Crystal & Symmetry & Case & Method & Remark & Result \\
\hline
ZrSSe & P3m1 & Se-site As (As_Se) (site 4 of 4), As doping level: 25% & RS-DDH & - & calculated gap between filled and empty levels 0.000 eV \\
SnSi7Ge8 & P3m1 & Bi substituting for Si (site 1 of 3), 14.3% Bi & DFT (r2SCAN) & - & calculated gap between filled and empty levels 0.000 eV \\
PbSn4Te5 & C2/m & neutral Pb interstitial, 30-atom cell & DFT (PBEsol) & - & calculated gap between filled and empty levels 0.000 eV \\
BaAu₂O₂ (barium gold oxide) & I4₁/amd & neutral H interstitial (Hᵢ), cell size N_atoms = 30 & TASK & - & calculated gap between filled and empty levels 0.434 eV \\
In₂Ga₂BAs₅ & Cm & - & PBEsol+D3 & - & calculated gap between filled and empty levels 0.083 eV \\
C54 RuAl₂ & - & Ru-site Tc (Tc_Ru), 1 out of 8 & DFT (r2SCAN) & - & calculated gap between filled and empty levels 0.000 eV \\
ordered LiMg₀.₅Cd₀.₅Bi & P4̄m2 & neutral Bi-site vacancy (V_Bi), cell size N_atoms = 24 & hybrid DFT (HSE06) & - & calculated gap between filled and empty levels 0.000 eV \\
ordered WS₀.₂₅Te₁.₇₅ & P3m1 & Te-site As (As_Te) (site 1 of 7), 1 out of 28 & r²SCAN+rVV10 & - & calculated gap between filled and empty levels 0.000 eV \\
γ-InSe & R3m & - & DFT-LDA & - & calculated gap between filled and empty levels 0.043 eV \\
ordered CuIn₀.₅Al₀.₅S₀.₅Se₁.₅ & P1 & neutral antisite Cu on the Al sublattice (Cu_Al), cell size N_atoms = 40 & optPBE-vdW & - & calculated gap between filled and empty levels 0.000 eV \\
thortveitite-type Sc₂Ge₂O₇ & - & Ge-site Ir (Ir_Ge), 1 out of 6 & DD-r²SCANH & - & calculated gap between filled and empty levels 3.811 eV; net spin moment of the cell 1 μB; largest spin moment on one atom 0.507 μB \\
ordered W₀.₅Mo₀.₅STe & Pm & neutral W-site vacancy (V_W) (site 1 of 2), cell size N_atoms = 24 & hybrid DFT (HSE06) & - & calculated gap between filled and empty levels 0.000 eV \\
WO₃ (tungsten oxide) & P4̄2₁m & W-site Au (Au_W), Au doping level: 25% & r²SCAN+rVV10 & - & calculated gap between filled and empty levels 0.000 eV \\
Ge2VF8 & C2/m & neutral Li interstitial, 33-atom cell & HSE06+D3(BJ) & - & calculated gap between filled and empty levels 2.115 eV; net spin moment of the cell 4 μB; largest spin moment on one atom 1.580 μB \\
cubic InN & - & In-site Cr (Cr_In), 1 out of 16 & DFT (PBEsol) & doubtful: the moment doesn't fit the electron count, so bands are partly filled on this k-mesh & calculated gap between filled and empty levels 0.000 eV \\
WAlO₄ (tungsten aluminum oxide) & C2/m & O-site P (P_O) (site 1 of 3), P doping level: 12.5% & DD-RSH-CAM & - & calculated gap between filled and empty levels 1.457 eV; net spin moment of the cell 1 μB; largest spin moment on one atom 0.223 μB \\
In6P2As3Sb & C2 & - & DFT (PBEsol) & - & calculated gap between filled and empty levels 0.016 eV \\
Ga₆AlBAs₈ & Pm & neutral H interstitial (Hᵢ), cell size N_atoms = 32 & sX-LDA & doubtful: a missing or small moment may come from starting with too little spin, or none & calculated gap between filled and empty levels 0.000 eV; net spin moment of the cell 0.000 μB; largest spin moment on one atom 0.000 μB \\
ilmenite NiTiO3 & R-3 & Fe substituting for Ti, 1 in 8 & hybrid DFT (HSE06) & not the ground state & calculated gap between filled and empty levels 1.912 eV; net spin moment of the cell 18 μB; largest spin moment on one atom 2.432 μB \\
ordered InAs₀.₈Sb₀.₂ & Cm & - & DFT (PBEsol) & - & calculated gap between filled and empty levels 0.000 eV \\
TiSnSe₄ (titanium tin selenide) & P3̄m1 & Sn-site Hf (Hf_Sn), 1 out of 8 & DFT (r2SCAN) & - & calculated gap between filled and empty levels 0.083 eV \\
NiSb₇Te₆ & P1 & dopant pair: middle & SOGGA & - & calculated gap between filled and empty levels 0.000 eV \\
Cu2CdSiS4 & Pmn21 & Fe substituting for Si, 1 in 4 & SOGGA & - & calculated gap between filled and empty levels 0.000 eV \\
SnSi₁₀C & Pm & neutral antisite Si on the C sublattice (Si_C), cell size N_atoms = 72 & DFT (r2SCAN) & - & calculated gap between filled and empty levels 0.000 eV \\
Zr2TiSn2Se10 & P3m1 & neutral Sn vacancy (site 2 of 2), 45-atom cell & rVV10 & - & calculated gap between filled and empty levels 0.000 eV \\
ThOPo & P4/nmm & Po-site Bi (Bi_Po), 1 out of 8 & DFT (PBEsol) & - & calculated gap between filled and empty levels 0.000 eV \\
ordered Cd₀.₆₂₅Hg₀.₃₇₅Se₀.₅Te₀.₅ & Pm & Hg-site Ga (Ga_Hg) (site 1 of 3), 1 out of 6 & DFT (PBEsol) & - & calculated gap between filled and empty levels 0.000 eV \\
Ba-Zn-Bi compound Ba₂ZnBi₂ & C2/c & Bi-site S (S_Bi), 1 out of 12 & r²SCAN+SOC & - & calculated gap between filled and empty levels 0.000 eV \\
Cd₅Hg₂Se₇ (cadmium mercury selenide) & P1 & neutral antisite Hg on the Cd sublattice (Hg_Cd) (site 3 of 5), cell size N_atoms = 28 & DFT (PBEsol) & - & calculated gap between filled and empty levels 0.000 eV \\
GaS (gallium sulfide) & R3̄m & Ga-site Rh (Rh_Ga), 1 out of 14 & DFT-LDA & - & calculated gap between filled and empty levels 0.232 eV \\
LaTaO4 & Cmc21 & Rh substituting for Ta, 12.5% Rh & r²SCAN+rVV10 & - & calculated gap between filled and empty levels 0.621 eV \\
Sr₂GeO₄ & P2₁/c & Ge-site Ru (Ru_Ge), 1 out of 4 & MN12-SX & - & calculated gap between filled and empty levels 3.002 eV \\